Calculated properties

wurtzite AlN with Ca on 16.7% of the cation sites and Hf on 16.7% of the cation sites, (0001) film at -1% biaxial strain, one quasi-random Al32Ca8Hf8N48 cell
functional: r2SCAN+rVV10
remark: this method missed its lab check
ε∞ (E ⊥ c): 4.95
ε∞ (E ∥ c): 5.11

gas-phase reaction CH3CH2OH → CH3CHOH + H
functional: optB88-vdW//PBE0-D3(BJ)
remark: not checked against measurements
reaction enthalpy ΔrH at T = 298 K: 382.0 kJ mol⁻¹

Si–O bond cleavage in Si(OH)2F-OSi(OH)3 (SiO2 cluster model) by HF with H3PO4 in aqueous solution, 3 further explicit waters, etchant at 1 mol/L, its parts already together, associative path
functional: ωB97M-V/SMD//B3LYP-D4
remark: this method missed its lab check
gas-phase electronic component of the free-energy barrier at 25 °C: -61.5 kJ mol⁻¹
continuum solvation contribution to the Gibbs energy of activation at 25 °C: 24.6 kJ mol⁻¹
ΔZPE term of the free-energy barrier ΔG‡ at 25 °C: 15.2 kJ mol⁻¹
ΔH_therm contribution to ΔG‡(25 °C): -9.6 kJ mol⁻¹
−TΔ‡S (25 °C): 78.8 kJ mol⁻¹

isolated Cu atom on free-standing monolayer 1H-MoS2 containing a tilt grain boundary of misorientation angle 21.8° made of 5- and 7-membered rings with S-S homoelemental bonds
functional: rev-vdW-DF2 on r2SCAN+rVV10 geometries
remark: the same calculation in r2SCAN+rVV10 missed its lab check
maximum binding energy over all sites, relative to the free atom (positive = bound): 3.16 eV
saddle-point energy for passing through, measured from the free-atom limit: -2.88 eV
energy relative to an adatom on the pristine sheet at its deepest site: -1.80 eV
ETS for penetration vs. adatom on the pristine sheet: -1.53 eV

gas-phase reaction Bi(NEt2)3 → Bi(NHEt)(NEt2)2 + C2H4
functional: ωB97M-V//PBE0-D3(BJ)
remark: not checked against measurements
ΔH‡_298K for a single step: 252.6 kJ mol⁻¹
Gibbs activation energy of the one-step reaction at 298 K and 1 bar: 256 kJ mol⁻¹
Gibbs activation energy of the one-step reaction at 500 K and 1 bar: 256 kJ mol⁻¹
Gibbs activation energy of the one-step reaction at 700 K and 1 bar: 256 kJ mol⁻¹

the product complex of the gas-phase silylation Ni(CH2CHCH2)Cp + SiH4 → Ni(CH2CHCH2)(SiH3) + CpH, singlet
functional: ωB97X-D3(BJ)
entropy change from the isolated reactants at 298 K and 1 bar: -145.4 J/(mol K)
length of the shorter additional bond between the reactants (C-Si): 2.60 Å
Mayer bond order of the shorter additional C-Si bond between the two reactants: 0.30
C–Si bond length for the longer additional bond between the two reactants: 2.78 Å
Mayer bond order of the longer additional C-Si bond between the two reactants: 0.21
q_Hirshfeld (first reactant fragment): 0.06 e

amorphous In-Ga-Zn oxide (In:Ga:Zn = 2:2:1), O atom (bonded to 1 In, 1 Ga and 1 Zn at 1.83 to 2.13 Å), defect-free, quenched sample 8
functional: DFT (r2SCAN)
remark: such values missed their lab check; a learned potential made the glass
¹⁷O quadrupolar coupling constant C_Q: 5.99 MHz
EFG tensor asymmetry: 0.42

electron-induced heterolytic cleavage Nb(O)H → NbH⁺ + O⁻ in the gas phase
functional: B2GP-PLYP-D3(BJ)//ωB97X-D3(BJ)
remark: not checked against measurements
thermodynamic energy threshold E_thr at 0 K: 13.40 eV

solid Ga(py)Cl3, molecular crystal, space group P21/c, 4 formula units per primitive cell
functional: r2SCAN-D4//rev-vdW-DF2
remark: the same calculation in rev-vdW-DF2 missed its lab check on differences between like compounds
static energy of sublimation ΔE_sub, phonons and molecular vibrations excluded: 112.2 kJ mol⁻¹
estimated sublimation enthalpy ΔH_sub at 298 K (static ΔE_sub − 2RT): 107.3 kJ mol⁻¹
D4 term of the sublimation energy excluding zero-point and thermal effects: 48.0 kJ mol⁻¹

freestanding (001)-oriented monoclinic ZrO2 (P21/c) thin film with a thickness of 6 cation layers, with 3 H2O taken up on each face per 27 Å² cell
functional: one-shot HSE06 on r2SCAN+rVV10 orbitals and geometries
remark: not checked against measurements; some molecules are loosely bound and turn easily; sensitive to the arrangement of H
change in ionization potential relative to the bare film (from the bulk VBM, averaged over both surfaces): -1.01 eV

NEt3 adsorbed on TiN(111), with a full layer of O in the places of the next N, and H on one O in three, coverage 1.08 per nm², intact
functional: r2SCAN+rVV10
remark: not checked against measurements; an idealized termination; at best metastable, as a reacted form is lower in r2SCAN+rVV10
binding energy to the surface (negative if bound): -0.66 eV

the gas-phase dissociative ionization e⁻ + PtBr2(CO) → PtBr2⁺ + CO + 2 e⁻
functional: ωB97M-V//ωB97X-D3(BJ)
remark: not checked against measurements; a ground state's spin is unsure
thermodynamic energy threshold E_thr at 0 K: 11.64 eV